DFT results

## amorphous InGaZnO4, O atom (bonded to 1 In, 2 Ga and 1 Zn; 3.46 Å from the defect) at interstitial H (charge +1; as a hydroxyl; nearest metals Ga at 2.6 Å, In at 2.6 Å, Zn at 2.6 Å, Zn at 2.9 Å and Ga at 3.2 Å)
LAK on r2SCAN geometries results
remark: such values missed their lab check; a learned potential made the glass; includes a lasting rearrangement of the glass; the sign means little, as η is near 1
quadrupole coupling C_Q of ¹⁷O: -2.91 MHz